r²SCAN predicts that CoPtZn2 [Fm-3m] has a plasma frequency of 5.45 eV, a rms Fermi velocity of 7.55 ×10⁵ m/s and a resistivity times mean free path of 12.9 ×10⁻¹⁶ Ω m².
r2SCAN+rVV10 gives C6H4Cl3NO2S [P21/c] a calculated least direct gap of 2.89 eV.
r²SCAN predicts that hexagonal Ga3PtTi2 [P63/mmc, No. 194] has a nearest neighbours (Ga–Ga) of 2.47 Å, a nearest neighbours (Pt–Ga) of 2.55 Å and a nearest neighbours (Ti–Ti) of 2.92 Å.
r²SCAN gives tetragonal AgMoSc2 [P4/mmm, No. 123] a net moment of 0.00 μB/atom.